DFT results

* B2 RuSi, +2% (001) biaxial strain: PBE+SOC (remark: doubtful) density of states within about 0.2 eV of the Fermi level 0.141 states/eV per atom